Computed values

Q: What does r2SCAN meta-GGA give for ordered MgS$_{0.75}$Te$_{0.25}$ [P3m1, No. 156]?
A: The volume per atom is 25 Å3/atom.

Q: What does SevenNet-0 (machine-learned potential) give for Y$_2$PTe$_2$S [P$\bar{3}$m1, No. 164] (remark: doubtful: it relaxed to a cell whose proportions differ from the given one's by over 8%)?
A: The volume per atom is 26 Å3/atom.

Task: estimate the PET-OMat-S (machine-learned potential) result for the cadmium mercury zinc sulfide Cd$_3$HgZn$_2$S$_6$ [Cm, No. 8] (uniaxially strained by +1.2% along [100]).
Answer: volume per atom 24 Å3/atom

Task: estimate the MACE-MPA-0 (machine-learned potential) result for AsNbTe$_4$ [Cmmm, No. 65] (at p = 0.5 GPa).
Answer: volume per atom 30 Å3/atom